DFT results

crystal, space group, case, theory, remark, result
Ba2O6SrW, "Fm-3m, #225", in the Ba2CaWO6 lattice, r²SCAN, without LO-TO splitting, highest-frequency Γ mode without LO–TO splitting 916 cm-1
ScGa4N5, I4/m, -, GGA-PBEsol, -, lowest zone-centre optic mode frequency (negative when imaginary) 60.83 cm-1; average electronic part of the relative permittivity 8.849; polarization-averaged long-wavelength refractive index 2.975; birefringence Δn (ne − no) -0.014
ordered InAs0.8Sb0.2, "I-4, #82", -, GGA-PBEsol, -, lowest zone-centre optic mode frequency (negative when imaginary) 52.30 cm-1
CoMg4NiO6, "C2/m, #12", -, HSE06, -, calculated electronic band gap 4.3 eV